HfZrO4 (space group Pc), Mg on Hf's site next to interstitial H, net spin 1 μB at charge 0 and 0 μB at charge -1, in a metastable form at charge 0 by DD-r2SCAN (remark: one charge is never the lowest (negative U); such values missed their lab check) -> vertical PL energy, conduction band electron captured by the defect at q = 0 3.44 eV
monoclinic hafnium oxide, Ti_Hf-N_i pair, total magnetization (μB): 0 for q = +3, 1 for q = +2, metastable minimum for q = +2 by HISS (remark: it has rearranged away from the named sites; such values missed their lab check) -> vertical PL energy, conduction band electron captured by the defect at q = +3 2.00 eV, vertical photoionization energy for electron emission from charge state +2 4.34 eV
β-silicon nitride, P_Si-P_Si pair, total magnetization (μB): 1 for q = +1, 0 for q = 0, metastable minimum for q = 0 by DD-r2SCAN (remark: one charge is never the lowest (negative U); such values missed their lab check) -> vertical PL energy, conduction band electron captured by the defect at q = +1 1.83 eV, vertical photoionization energy for electron emission from charge state 0 4.80 eV, vertical photoluminescence energy for hole capture at charge 0 2.15 eV, E_abs for hole photoemission to the valence band from q = +1 (vertical) 5.12 eV